DFT results

rev-vdW-DF2 predicts that MoVSi4 in No. 12 (in the unit cell of TaMoSi4) has a density of electronic states g(E) within roughly 0.2 eV on either side of the Fermi level of 0.387 states/eV per atom.
LDA (VWN) predicts that ZnSrBa2 in No. 99 has a density of electronic states g(E) within roughly 0.2 eV on either side of the Fermi level of 1.256 states/eV per atom and an average Fermi velocity of 3.061 10⁵ m/s.
r2SCAN predicts that Rh3V2 in No. 71 (at a pressure of 8 GPa) has a density of electronic states g(E) within roughly 0.2 eV on either side of the Fermi level of 0.940 states/eV per atom.
PBEsol predicts that Sn4Ga2Pd2SrBa in No. 38 has a density of electronic states g(E) within roughly 0.2 eV on either side of the Fermi level of 0.356 states/eV per atom, a G_H of 27.77 GPa, a Young's modulus (Voigt–Reuss–Hill average) of 72.96 GPa, a Poisson's ratio (Voigt–Reuss–Hill average) of 0.314, a v_L (polycrystal) of 3.759 km s⁻¹ and a polycrystalline shear wave velocity of 1.958 km s⁻¹.